* Sn2In3Ca3 (#63), (110) surface plane, slab thickness = 8.7 Å: DFT-PBEsol specific surface energy 0.79 J m-2
* BiCaBaBr (#166), (10-11) surface plane, slab thickness = 9.0 Å: HISS (remark: doubtful: it includes the strain energy of another functional's geometry) specific surface energy 0.44 J m-2
* Pt3Fe2 (#43), (010) surface plane, slab thickness = 12.9 Å: DFT-r2SCAN (remark: doubtful: it includes the strain energy of another functional's geometry) specific surface energy 1.90 J m-2
* SnMg7 (#139), (100) surface plane, slab thickness = 4.5 Å: MACE-MPA-0 (machine-learned potential) specific surface energy 0.64 J m-2
* SnMg2SrSi (#107), (100) surface plane, slab thickness = 4.6 Å: PET-MAD-S 1.6 (machine-learned potential) specific surface energy 0.86 J m-2
* PtNb8 (#139), (110) surface plane, slab thickness = 13.7 Å: SevenNet-l3i5 (machine-learned potential) specific surface energy 2.25 J m-2
* CaPt2 (P63/mmc), (10-10) surface, 13.9 Å film: r2SCAN+SOC (remark: doubtful: it includes the strain energy of another functional's geometry) specific surface energy 1.37 J m-2
* AlMn5Nb4 (#123), (110) surface plane, slab thickness = 6.4 Å: DFT-r2SCAN (remark: doubtful: it includes the strain energy of another functional's geometry) specific surface energy 2.03 J m-2
* FeCo4Ni8 (C2/m), (100) surface, 11.7 Å film: DFT-r2SCAN specific surface energy 2.71 J m-2
* Cu6Pt (#166), (10-11) surface plane, slab thickness = 3.5 Å: DFT-PBEsol specific surface energy 1.77 J m-2
* GaPdMg (#62), (100) surface plane, slab thickness = 11.6 Å: DFT-r2SCAN specific surface energy 1.17 J m-2
* VGe2 (vanadium digermanide) (#180), (11-20) surface plane, slab thickness = 4.0 Å: DFT-PBEsol specific surface energy 1.40 J m-2
* AgInS2 (Pmn21), (100) surface, 6.2 Å film: r2SCAN+D4 specific surface energy 0.46 J m-2
* InFe2Hf3 (#123), (110) surface plane, slab thickness = 12.9 Å: DFT-PBEsol specific surface energy 1.89 J m-2
* TiYGe (#139), (100) surface plane, slab thickness = 6.0 Å: DFT-r2SCAN specific surface energy 1.69 J m-2
* CoAuCuSn3 (P-3m1), (10-10) surface, 10.6 Å film: DFT-HSE06 (remark: doubtful: it includes the strain energy of another functional's geometry) specific surface energy 0.99 J m-2
* NpAsTe (P4/nmm), (100) surface, 4.1 Å film: DFT-PBEsol specific surface energy 0.82 J m-2
* GaGe2Sb (I-42d), (110) surface, 4.2 Å film: DFT-HSE06 (remark: doubtful: it includes the strain energy of another functional's geometry) specific surface energy 0.72 J m-2
* ScTiIrNi (F-43m), (110) surface, 6.6 Å film: r2SCAN+rVV10 specific surface energy 1.88 J m-2
* TaCoNiSi3 (R3m), (11-20) surface, 5.8 Å film: DFT-r2SCAN specific surface energy 2.12 J m-2
* Ga2Zn7Sc3 (#12), (100) surface plane, slab thickness = 4.2 Å: DFT-PBEsol specific surface energy 1.20 J m-2
* Ti2VMo2 (R-3m), (0001) surface, 18.0 Å film: MACE-MPA-0 (machine-learned potential) specific surface energy 2.33 J m-2
* ordered Cs0.4Li0.6I (#12), (010) surface plane, slab thickness = 9.3 Å: PET-OMat-S (machine-learned potential) specific surface energy 0.08 J m-2
* AlPdMg4 (#97), (100) surface plane, slab thickness = 10.1 Å: r2SCAN+rVV10 (remark: doubtful: it includes the strain energy of another functional's geometry) specific surface energy 1.09 J m-2
* Ni2Ta3 (#139), (110) surface plane, slab thickness = 4.5 Å: SevenNet-0 (machine-learned potential) specific surface energy 2.02 J m-2
* Sc2Ge2Se5 (#8), (010) surface plane, slab thickness = 10.9 Å: DFT-HSE06 specific surface energy 0.17 J m-2
* AuCsTe (#51), (001) surface plane, slab thickness = 7.3 Å: PET-OMat-S (machine-learned potential) specific surface energy 0.05 J m-2
* Sc5Ru4Au (P4/mmm), (110) surface, 9.1 Å film: PET-OMat-S (machine-learned potential) specific surface energy 1.62 J m-2
* TlFrCl3 (#225), (110) surface plane, slab thickness = 15.6 Å: DFT-r2SCAN specific surface energy 0.14 J m-2
* CuHf3 (#123), (110) surface plane, slab thickness = 11.0 Å: rev-vdW-DF2 (remark: doubtful: it includes the strain energy of another functional's geometry) specific surface energy 2.01 J m-2
* AlMnSi (#129), (100) surface plane, slab thickness = 9.5 Å: optB86b-vdW (remark: doubtful: it includes the strain energy of another functional's geometry) specific surface energy 2.04 J m-2
* TaRhO4 (#13), (001) surface plane, slab thickness = 5.1 Å: MACE-MPA-0 (machine-learned potential) specific surface energy 1.07 J m-2